First-principles data

formula & symmetry & system & method & remark & result \\
\hline
Mo$_3$Si$_4$WZr$_4$ & C2/m & - & PET-MAD-S 1.6 (machine-learned potential) & - & bulk modulus 160 GPa \\
Al$_{16}$Ir$_7$Ti$_6$ & Fm-3m & Ir-site Rh (RhIr) (site 2 of 2), 1 out of 7 & r²SCAN & - & lattice constant a 12.08 Å; mean distance from the doped site to its 8 nearest neighbours 2.557 Å; change in volume per atom -0.090 % \\
Sn3O4 & P21/c & Br substituting for O (site 1 of 2), 1 in 16 & DFT-LDA & doubtful: it includes the strain energy of another functional's geometry & substitution energy 4.12 eV \\
Ag$_2$SiTe$_3$ & Cc & (010) slab, t$_{film}$ = 19.9 Å & r2SCAN+D3(BJ)-ATM & - & surface energy 0.37 J/m² \\